* silicon (001)-2x1 passivated with hydrogen except at the sites involved, reaction F* + H* → HF(g) (recombinative desorption) at facing atoms of two dimer rows (Si-F and Si-H), 2.36 nm² cell: r²SCAN+rVV10 (remark: not checked against measurements) reaction energy to the separated products 3.37 eV, ΔE$_{r}$ to the adsorbed state, before desorption 3.33 eV, ΔE$_{des}$ (gaseous product) 0.04 eV
* reaction Ni(dmap)2* + H* → Ni(dmap)* + Hdmap* on Al-terminated Ni2Al3(10-11), Hdmap: 1-dimethylamino-2-propanol, dmap: 1-dimethylamino-2-propoxide: RPBE//rev-vdW-DF2 (remark: this method puts whole depositions too far uphill) reaction energy with each species adsorbed separately 0.49 eV
* H-terminated AlN(0001) apart from the reaction site, reaction Ga(C2H5)3(g) + NH2* → NH(Ga(C2H5)2)* + C2H6(g) (exchange with a surface group; the two bonds swap partners) at a surface Al atom, H on three top atoms in four, a neighbouring Al bears H, 1.00 nm² cell: r²SCAN+rVV10 (remark: the surface rearranged as it relaxed) Ga–N distance for the bond formed in the reaction, in the product 1.88 Å
* α-beryllium monoxide, $\mathrm{V_{O}}$-mediated $\mathrm{C_{O}}$ diffusion, path: the lowest for long-range travel within one plane, charge -2: GGA-PBEsol (remark: a rival form or path lies close; not checked against measurements) lowest principal value of the elastic dipole difference, saddle point minus orientation-averaged ground state (positive = expansive) 0.2 eV, intermediate principal value of the saddle-point elastic dipole tensor relative to the orientation-averaged ground state (positive = expansive) 9.0 eV, largest principal value of the saddle-point elastic dipole tensor relative to the orientationally averaged ground-state dipole tensor (positive for lattice expansion) 16.2 eV
* In$_{2}$O$_{3}$ in the amorphous phase, O atom (bonded to 4 In; 2.43 Å from the defect) at an O vacancy (charge +2; the missing O was bonded to 3 In; nearest metals In at 2.3 Å, In at 2.3 Å, In at 2.6 Å, In at 3.0 Å and In at 3.5 Å): HSE06 on r²SCAN geometries (remark: such values missed their lab check; a learned potential made the glass; includes a lasting rearrangement of the glass) ¹⁷O quadrupolar coupling constant C_Q -3.39 MHz
* 4H-carborundum, O–N defect pair ($\mathrm{O_{C}}$–$\mathrm{N_{C}}$), 4H polytype, charge -1, C1 symmetry: RPBE at r²SCAN's lattice average distance between the defect O atom and 2 neighboring Si atoms 1.673 Å, average distance between the defect N atom and 3 neighboring Si atoms 1.776 Å
* isolated Ni atom adsorbed at the B-type ledge of Os(0001) (triangular microfacet geometry): transition-state theory on RPBE with r²SCAN+rVV10's prefactor (remark: the same calculation in r2SCAN+rVV10 missed its lab check on barriers) ledge-diffusion hop rate per path along the step bottom at 25 °C 4100 s⁻¹, ledge-diffusion hop rate per path along the step bottom at 100 °C 180000 s⁻¹, ledge-diffusion hop rate per path along the step bottom at 250 °C 1.4e+07 s⁻¹, ledge-diffusion hop rate per path along the step bottom at 400 °C 1.5e+08 s⁻¹
* non-crystalline In-Zn oxide of metal composition In:Zn = 2:1, O atom (bonded to 3 In and 1 Zn; to 2 In and 1 Zn without the defect; 3.35 Å from the defect) at interstitial H (charge -1; as a hydroxyl; nearest metals Zn at 2.3 Å, In at 2.5 Å, In at 2.7 Å, In at 2.8 Å and In at 2.9 Å): r²SCAN (remark: such values missed their lab check; a learned potential made the glass; it may ionize in a larger cell; metals trap two of the electrons, and in HSE06 such forms are almost never as stable as charge +1) ¹⁷O quadrupolar coupling constant C_Q -0.99 MHz, asymmetry parameter η of the electric field gradient tensor 0.27